DFT results

compound	method	remark	segregation energy from the same defect in bulk WSi2 (negative if bound) [eV]
diffusion of the pair of substitutional Ag and a vacancy on Si sites along the (114)[1-10] symmetric tilt grain boundary in C11b WSi2	DFT (PBEsol)	not checked against measurements; may be too low, as the bulk's cell is small	-3.80